{"compound": "gaseous Hf(SiCl3)(NMe2)3", "system": "name: tris(dimethylamido)(trichlorosilyl)hafnium", "method": "B2GP-PLYP-D3(BJ)//ωB97X-D3(BJ)", "remark": "not checked against measurements", "vertical ionisation energy (VIE) [eV]": 8.44, "adiabatic IP (cation undergoes rearrangement) [eV]": 7.37, "electron affinity (adiabatic) [eV]": 0.35, "vertical detachment energy of the anion [eV]": 1.10}
{"compound": "rutile (TiO2)", "system": "Ir dopant on a Ti site, charge +3, spin 1, about D2h symmetry, nucleus: Ir with 6 O at 1.88 to 1.89 Å, part of the defect and with the most spin", "method": "HSE06", "remark": "transition-metal guests' couplings missed their lab check; the ground state is unsure; much of the isotropic part may be the PAW potential's error; the PAW potential made test molecules' isotropic parts too large; the orbital term is left out, and may be large; the isotropic part lacks core polarization; in a test radical the isotropic part was over 25% off the all-electron value", "¹⁹³Ir A-tensor principal component of least magnitude [MHz]": -57.0, "intermediate-magnitude principal component of the Ir-193 HFC tensor [MHz]": -80.9, "largest-magnitude principal component of the Ir-193 HFC tensor [MHz]": -84.7}
{"compound": "zinc-blende InP", "space_group": "#216", "system": "interstitial Pt atom, neutral", "method": "PBEsol", "remark": "from a small supercell, whose images affect the defect strongly; rough, as an atom is too loosely held to be harmonic", "spring constant along the Pt–P axis for each of the 2 nearest P atoms [eV/Å²]": 3.8, "Pt–P stretching force constant for the 3rd nearest P atom [eV/Å²]": 1.6, "bond-stretching force constant k between Pt and its nearest In neighbor [eV/Å²]": 5.4, "Pt–In stretching force constant for the 2nd to 3rd nearest In atoms [eV/Å²]": 3.7}
{"compound": "hydroxyl-covered α-phase Al2O3(1-102), terminal OH 4.1 nm⁻², bridging OH 4.1 nm⁻²", "system": "etch step *Al + *OH + HF(g) + H2O(g) → *Al-F + H2O(g) + H2O(g) (HF turning OH into H2O, with H2O as the proton's relay), 1.22 nm² cell", "method": "HSE06-D3(BJ)//r²SCAN+rVV10", "remark": "not checked against measurements", "co-adsorption energy of the two reactant molecules (negative if bound) [eV]": -2.65, "overall reaction energy (isolated reactants to isolated products) [eV]": -0.51, "ΔE (separated reactants → adsorbed products) [eV]": -4.12, "ΔE_des for removal of both gas-phase products [eV]": 3.61}